Computed values

TaMo$_{4}$N$_{5}$ (Amm2)
functional: r²SCAN
energy of formation: -0.59 eV per atom

TiOs$_{2}$Ge (Fm$\bar{3}$m)
functional: RPA@r²SCAN
energy of formation: -0.38 eV per atom